{"formula": "diamond cubic Si", "sg": "Fd-3m, No. 227", "case": "vanadium at an interstitial site, charge +1, spin 2, about D2d symmetry, nucleus: Si with 4 Si at 2.35 to 2.36 Å, 4.52 Å from the atom with the most spin, mean of 8 alike", "xc": "DD-PBE0 on HSE06 geometries", "remark": "the ground state is unsure; the isotropic part lacks core polarization", "A_iso(²⁹Si) [MHz]": -4.18, "²⁹Si anisotropic hyperfine parameter b (with A∥ = a + 2b) [MHz]": -0.11}